Computed values

Formula	Symmetry	System	Functional	Remark	Result
FNa2	No. 164	-	PBE	-	density of states within about 0.2 eV of the Fermi level 0.159 states/eV per atom; mean Fermi velocity 8.220 10⁵ m/s
Cs2LiLaCl6 (cesium lithium lanthanum chloride)	No. 123	67% unlike-species pairs, P4/mmm ordering	PBE	-	volume 32.6 Å³/atom
ordered Hg0.5Zn0.5S	No. 186	ε = +2.4% along [11-20], all other strain components zero	PBEsol	-	lowest optical phonon at the zone centre (negative if imaginary) 25.55 cm⁻¹
ordered In0.5Ga0.5Se	No. 156	-	PET-MAD-S 1.6 (machine-learned potential)	doubtful: it includes the strain energy of another functional's geometry	formation energy -0.66 eV/atom
KLaO6Sn2	No. 123	+2% isotropic strain within the (110) plane	PBE	-	lattice constant a 4.102 Å; lattice constant c 8.407 Å; density 6.007 g/cm³; mean distance to the nearest neighbour 2.223 Å; shortest distance from La to its first shell of neighbours 2.737 Å; longest distance from La to its first shell of neighbours 2.948 Å
CdZnSn2O6	R3	-	GW (G₀W₀@PBE)	-	calculated smallest direct gap 2.668 eV
In2PBi	P3m1	-	MACE-MPA-0 (machine-learned potential)	-	formation energy -0.04 eV/atom
FeCoPtNi	Pmmm	-1.2% biaxial strain in the (010) plane	PBEsol	-	longest distance from Co to its first shell of neighbours 2.581 Å; strain normal to the (010) plane 1.421 %
ordered Zn0.75Hg0.25Se	No. 6	-1.5% isotropic strain within the (010) plane	PBE+D3(BJ)	-	calculated band gap 0.63 eV
ordered AlAs0.5Sb0.5	No. 216	-1.5% biaxial strain in (001), no Poisson relaxation	HSE06@PBE	-	calculated band gap 1.22 eV
ordered Ge0.5Si0.5O2	No. 173	at the lattice parameters of SnSiO4	PBE	-	lowest optical phonon at the zone centre (negative if imaginary) 48.08 cm⁻¹
CaTeO4 (calcium tellurate)	No. 63	-	HSE06@PBE	-	calculated band gap 4.21 eV